Compound & Symmetry & Case & Method & Average volume per atom [Å³ per atom] \\
\hline
CaAgSeCl & R-3m & (0001) biaxial strain, ε = +3% & MACE-MPA-0+D3(BJ) (machine-learned potential) & 24.5 \\
Mg3W2N6 & I4/mmm & - & r2SCAN & 12.0 \\
BiSbAs2 & R3m & -1% uniaxial strain along [1-100] & LDA & 26.6 \\
In3GaPSb3 & Pm & - & HSE06 & 31.0 \\
ordered Cs0.25Rb0.75Te & Pm & - & PET-OMAD-S (machine-learned potential) & 39.0 \\
KRbSrCd2S4 & Cm & - & SG4 & 27.5 \\
Hf2ZrCN2 & P3m1 & - & HSE12s & 12.0 \\
Cd4SnSe5 & Imm2 & - & MACE-MPA-0+D3(BJ) (machine-learned potential) & 30.5 \\